Q: What does DFT-PBEsol give for a neutral vacancy on the tantalum sublattice in trigonal TaGe₂ (tantalum digermanide) in #151 (supercell of 27 atoms)?
A: The density of states within about 0.4 eV of the Fermi level is 0.331 states/eV per atom.

Task: estimate the DFT-HSE06 result for orthorhombic AuLa₂ in #62.
Answer: density of states within about 0.4 eV of the Fermi level 0.740 states/eV per atom